First-principles data

Task: estimate the PBEsol on HSE06 geometries result for technetium substituting for aluminum in wurtzite aluminum nitride (charge -1, spin 5/2, about C3v symmetry, nucleus: N with 3 Al at 1.83 to 1.84 Å and 1 Tc at 2.15 Å, 2.15 Å from the atom with the most spin, mean of 3 alike).
Answer: isotropic part of the nitrogen-14 hyperfine tensor 1.62 MHz, ¹⁴N anisotropic hyperfine constant b (A∥ = a + 2b) -0.15 MHz, ¹⁴N nuclear quadrupole coupling constant 0.45 MHz and ∫(ρ↑ − ρ↓) dV over the atom's Voronoi cell 0.211 electrons

Task: estimate the binary-encounter-Bethe (BEB) theory on G0W0 levels//ωB97X-D3(BJ) result for gaseous PbH (name: lead monohydride) (remark: not checked against measurements; too low, as an outer core shell is left out).
Answer: electron energy at the ionization cross section maximum 42 eV

Q: What does HISS + transition-state theory with r2SCAN prefactors give for interstitial H in amorphous Sn-Zn oxide (Sn:Zn = 1:1) (155-atom sample no. 2) (remark: a learned potential made the glass; the activation energy is too high, to judge by measurements on In-Ga-Zn oxides)?
A: The log10(D [cm²/s]) (q = +1, T = 100 °C) is -17.8, the log10(D [cm²/s]) (q = +1, T = 200 °C) is -14.4, the log10(D [cm²/s]) (q = +1, T = 300 °C) is -12.2 and the log10(D [cm²/s]) (q = +1, T = 400 °C) is -10.7.

Q: What does GGA-PBEsol give for the band of the skeletal bend at CH bonded to two C and Hf (the lower in wavenumber of 2 such; 4 modes per cell) at the reacting site after the step O-H* + HfCp2Cl2 → O-Hf(C5H5)2Cl* + HCl on (101)-oriented alpha-cristobalite SiO2 with 4.9 Q3 Si-OH surface sites per nm² (cell area 1.6 nm²) (remark: not checked against measurements; the product may have lower forms)?
A: The absolute IR intensity A per cell (E-field perpendicular to the surface) is 0.5 km/mol.

Task: estimate the HISS result for a missing arsenic atom in cubic aluminum arsenide (N↑ − N↓ equivalent to 0 μB at q = +3 and 1 μB at q = +2) (remark: one charge is never the lowest (negative U); such values missed their lab check).
Answer: reorganisation energy λ for q = +3, starting at the q = +2 equilibrium geometry 0.61 eV, Huang–Rhys factor for lattice relaxation after the charge-state change +2 → +3, evaluated in charge state +3 29, effective vibrational energy ħΩ of the charge +3 state along the +3/+2 configuration coordinate 20 meV, reorganisation energy λ for q = +2, starting at the q = +3 equilibrium geometry 0.44 eV, Huang–Rhys factor for lattice relaxation after the charge-state change +3 → +2, evaluated in charge state +2 22 and effective vibrational energy ħΩ of the charge +2 state along the +3/+2 configuration coordinate 20 meV

Q: What does HSE give for nickel substituting for silicon in sinoite (disilicon dinitride oxide) (charge -1, spin 3/2, about C1 symmetry, nucleus: Si with 1 O at 1.59 Å and 3 N at 1.73 to 1.74 Å, 3.15 Å from the atom with the most spin) (remark: the isotropic part lacks core polarization)?
A: The weakest principal silicon-29 hyperfine coupling is -3.64 MHz, the intermediate-magnitude principal value of the ²⁹Si hyperfine tensor is -3.75 MHz and the largest-magnitude principal value of the ²⁹Si hyperfine tensor is -6.71 MHz.

Task: estimate the r²SCAN result for an In atom (neighbours O at 2.18, 2.20, 2.21, 2.26 and 2.47 Å; H at 1.78 Å; nearest metal Zn at 3.24 Å; 1.78 Å from the defect) at an O vacancy holding two H (charge 0; as two H on metals; the missing O was bonded to 1 In, 1 Ga and 1 Zn; nearest metals Zn at 2.1 Å, Ga at 2.2 Å, In at 2.6 Å, Ga at 2.8 Å and Zn at 3.1 Å) in amorphous InGaZnO_x (In/Ga/Zn molar ratio 1/4/1) (remark: such values missed their lab check, which had only other elements; a learned potential made the glass).
Answer: nuclear quadrupole interaction constant C_Q(¹¹⁵In) -322 MHz and η_Q 0.50

Q: What does r²SCAN give for cubic zinc-blende AlN with 4.17% of the cations substituted by Mg and 4.17% by Ge (zero external stress, random alloy modelled by one Al44Mg2Ge2N48 SQS) (remark: not checked against measurements)?
A: The cell parameter a is 4.386 Å.

Task: estimate the r2SCAN+rVV10 result for wurtzite-type AlN with magnesium substituted on 16.7% and silicon on 16.7% of the cation sites ((0001) film, equibiaxial strain 0%, one SQS realization (Al32Mg8Si8N48), lowest unconstrained path found for polarization switching in 48 f.u.).
Answer: transition-state cell volume normalized per cation site 21.26 Å3, c/a (TS) 1.622 and calculated energy band gap (at the transition state) 3.2 eV

Q: What does LAK on r2SCAN geometries give for an O atom (bonded to 1 In, 1 Ga and 2 Zn; 2.76 Å from the defect) at an O vacancy with one H 2.3 Å away (charge -1; as H on metal; the missing O was bonded to 3 In and 1 Ga; the metals nearest to the vacant site are In at 1.9 Å, In at 1.9 Å, Ga at 2.1 Å, In at 2.6 Å and Ga at 3.6 Å) in amorphous InGaZnO4 (remark: such values missed their lab check; a learned potential made the glass; it may ionize in a larger cell; metals trap two of the electrons, and in HSE06 such forms are almost never as stable as charge +1)?
A: The ¹⁷O quadrupolar coupling constant C_Q is 1.43 MHz.

Q: What does r2SCAN ΔSCF on r2SCAN+rVV10 geometries give for a surface Si atom (bonded to 2 Si and Ge, and to O of the adsorbate; 0.7 Å below the adsorbate-free surface's top heavy atom) beside intact adsorbed H2O2 on bare Si0.5Ge0.5(100), with buckled dimers (p(2×2)) (coverage 0.82 per nm²) (remark: one random arrangement of the alloy; at best metastable, as a reacted form is lower)?
A: The binding energy E_b of the silicon 2p3/2 level with respect to the vacuum level of the surface without adsorbates (calibrated to one measured line) is 105.02 eV, the E_B(Si 2p3/2) − E_B(substrate Si 2p3/2) is 0.81 eV, the Si 2p3/2 XPS shift due to initial-state effects, measured from the substrate's own peak is 0.66 eV and the Si 2p3/2 XPS shift due to final-state effects, measured from the substrate's own peak is 0.15 eV.

Q: What does HSE06-D3(BJ)//r2SCAN+rVV10 with a CCSD(T) cluster correction give for the reaction N-H* + AlMeCl2 → N-AlCl2* + CH4 (first ligand exchange) on β-Si3N4(0001) with 6.0 NH2 and 6.0 NH per nm² (1.50 nm² cell) (remark: r2SCAN+rVV10 missed its lab check on barriers)?
A: The activation energy from the adsorbed state is 1.82 eV, the barrier height measured from the separated reactants is -0.38 eV and the E(TS) − E(adsorbed products) is 1.25 eV.

Q: What does r²SCAN give for an O atom (bonded to 3 Ga; 3.48 Å from the defect) at an O vacancy holding two H (charge 0; as two H on metals; the missing O was bonded to 1 Ga and 3 Zn; nearest metals Zn at 1.7 Å, Zn at 2.0 Å, Ga at 2.3 Å, Zn at 2.9 Å and Ga at 3.2 Å) in amorphous In-Ga-Zn oxide (In:Ga:Zn = 1:3:2) (remark: not checked against measurements; a learned potential made the glass; with the core hole its sign may differ)?
A: The initial-state O 1s binding energy relative to the average for oxygen in the defect-free film is 0.29 eV and the O 1s binding energy shift in the initial-state approximation, relative to the same atom without the defect is -0.44 eV.

Q: What does r²SCAN give for a Zn atom (bonded to 4 O at 1.98 to 2.23 Å) in amorphous Ga-Zn-O with Ga:Zn = 2:1 (no defects, quench #7) (remark: such values missed their lab check; a learned potential made the glass)?
A: The ⁶⁷Zn quadrupolar coupling constant C_Q is 22.3 MHz and the η_Q is 0.52.

Q: What does RPBE give for F diffusion in the Σ9 symmetric tilt grain boundary of fcc Ir with (221) boundary plane and [1-10] tilt axis (remark: the same calculation in r2SCAN missed its lab check)?
A: The E_m of the substitutional F–Ir vacancy pair along [1-10] is 1.67 eV, the E_m of the substitutional F–Ir vacancy pair along [11-4] is 2.24 eV, the fluorine interstitial migration energy in the [1-10] direction is 0.08 eV and the fluorine interstitial migration energy in the [11-4] direction is 2.68 eV.

Task: estimate the collision-limit rate theory on CCSD(T)//ωB97X-D3(BJ) result for the metathesis reaction AlH2Cl + BH3 → AlH3 + BH2Cl in the gas phase (remark: not checked against measurements; no saddle was found, and the real rate may be far lower; the pair may be trapped as a complex).
Answer: log10 k_∞ at 100 °C (upper limit, k_∞ in cm³ molecule⁻¹ s⁻¹) -18.6, log10 k_∞ at 200 °C (upper limit, k_∞ in cm³ molecule⁻¹ s⁻¹) -16.6, log10 k_∞ at 300 °C (upper limit, k_∞ in cm³ molecule⁻¹ s⁻¹) -15.3 and log10 k_∞ at 400 °C (upper limit, k_∞ in cm³ molecule⁻¹ s⁻¹) -14.3